Within HSE06 on r2SCAN geometries, Cu on Ga's site at the Ga core of the 90° Shockley partial in GaAs [F-43m] (Burgers vector 1/6⟨112⟩, line along ⟨110⟩, glide plane (111), core structure: glide set, with the double-period reconstruction, one defect per 16.0 Å of line) (remark: the same calculation in r2SCAN missed its lab check in Si) is found to have a segregation energy from the bulk (charge state -2) to the dislocation core (charge state 0), Fermi level at mid-gap, sign chosen so that positive means attraction of 0.81 eV, a segregation energy to the dislocation for charge state 0, sign chosen so that positive means attraction of 1.56 eV and a segregation energy to the dislocation for charge state -2, sign chosen so that positive means attraction of -0.16 eV.
Within r2SCAN meta-GGA, interstitial Si at the Frank partial of interstitial type in Si [Fd-3m] (Burgers vector 1/3⟨111⟩, line along ⟨110⟩, fault plane (111), core structure: 5/7 ring, with every atom fourfold, one defect per 15.4 Å of line) (remark: this method missed its lab check) is found to have a defect–dislocation interaction energy, attraction counted as positive, Fermi energy 0.16 eV above the valence band edge of 2.35 eV and a defect–dislocation interaction energy, attraction counted as positive, Fermi energy 0.42 eV above the valence band edge of 2.87 eV.
Pd on Mo's site at the 1/2⟨111⟩ screw dislocation in Mo [Im-3m] (Burgers vector 1/2⟨111⟩, line along ⟨111⟩, one defect per 8.1 Å of line) was studied in RPBE on PBEsol geometries (remark: the same calculation in r2SCAN missed its lab check in other metals), where its binding energy to the dislocation (positive = attractive) equals 0.95 eV.
Interstitial Si at the Si core of the Frank partial of vacancy type in SiC [P63mc] (4H polytype, Burgers vector 1/4[0001], line along ⟨11-20⟩, fault plane (0001), lowest core structure found, one defect per 12.3 Å of line) was studied in HSE06 on r2SCAN geometries (remark: the same calculation in r2SCAN missed its lab check in Si; the core shifts or is rebuilt, so it depends on the defects' spacing), where its defect–dislocation interaction energy, attraction counted as positive, Fermi energy 0.59 eV above the valence band edge equals 5.03 eV and its defect–dislocation interaction energy, attraction counted as positive, Fermi energy 2.27 eV above the valence band edge equals 7.43 eV.
Within RPBE on PBEsol geometries, substitutional Zn on the Nb site at the 1/2⟨111⟩ edge dislocation in Nb [Im-3m] (slip vector 1/2⟨111⟩ on (110), line sense along ⟨112⟩, one defect per 8.0 Å of dislocation length) (remark: the same calculation in r2SCAN missed its lab check in other metals) is found to have a binding energy to the dislocation (positive = attractive) of 0.39 eV.
Substitutional Zn on the Ge site at the 90° Shockley partial dislocation in Ge [Fd-3m] (Burgers vector 1/6⟨112⟩, line along ⟨110⟩, glide plane (111), core structure: glide set, with the double-period reconstruction, one defect per 16.1 Å of line) was studied in r2SCAN meta-GGA (remark: this method missed its lab check in Si), where its defect–dislocation interaction energy, attraction counted as positive, Fermi energy 0.02 eV above the valence band edge equals 0.55 eV and its defect–dislocation interaction energy, attraction counted as positive, Fermi energy 0.24 eV above the valence band edge equals 0.49 eV.
Within r2SCAN on PBEsol geometries, substitutional Ir on the Cu site at the 1/2⟨110⟩ edge dislocation in Cu [Fm-3m] (slip vector 1/2⟨110⟩ on (111), line sense along ⟨112⟩, one defect per 8.7 Å of dislocation length) (remark: this method missed its lab check) is found to have a binding energy to the dislocation (positive = attractive) of 0.07 eV.
Indium replacing tungsten at the pure screw (1/2)⟨111⟩ dislocation in W [Im-3m] (slip vector 1/2⟨111⟩, line sense along ⟨111⟩, one defect per 8.2 Å of dislocation length) was studied in r2SCAN on PBEsol geometries (remark: this method missed its lab check), where its binding energy to the dislocation (positive = attractive) equals 0.80 eV.